DFT results

Formula	Case	Method	Result
LiNbO3-type lithium metatantalate	Cd dopant on a Li site	DD-RSH-CAM	dNN(Cd–O) at q = +1 2.15 Å; off-center displacement of Cd (charge state +1) 0.24 Å; dNN(Cd–O) at q = 0 2.15 Å; off-center displacement of Cd (charge state 0) 0.21 Å
hafnon (hafnium(IV) silicate)	Cd dopant on a Si site	DFT-HSE06	dNN(Cd–O) at q = +2 2.00 Å; off-center displacement of Cd (charge state +2) 1.68 Å; dNN(Cd–O) at q = +1 1.98 Å; off-center displacement of Cd (charge state +1) 1.37 Å; dNN(Cd–O) at q = -1 1.91 Å; off-center displacement of Cd (charge state -1) 0.49 Å